Computed values

| compound | case | functional | remark | result |
|---|---|---|---|---|
| otherwise H-terminated Ge(001)-(2×1) | reaction PH2* + H* → PH* + H2(g) (elimination from an adsorbed fragment; the group's H leaves with the other site's H) at the two atoms of one dimer (Ge-PH2 and Ge-H), A = 2.56 nm² per surface cell | rev-vdW-DF2//r²SCAN+rVV10 | not checked against measurements; its electronic state is in doubt | activation energy 1.77 eV; effective energy barrier including the desorption step (largest climb from any state to any later state) 1.88 eV |
| clean AlAs(110) surface | reaction H2Se(g) → SeH* + H* (dissociative adsorption; SeH goes to the Al atom and H to the As atom) at two bonded surface atoms (bare Al and bare As), in-plane supercell area of 1.36 nm² | HSE06-D3(BJ)//r²SCAN+rVV10 | r2SCAN+rVV10 missed its lab check on barriers | activation energy from the adsorbed state 0.78 eV; E(TS) − E(separated reactants) -0.44 eV; reverse activation barrier E<sub>a</sub>,r 1.09 eV |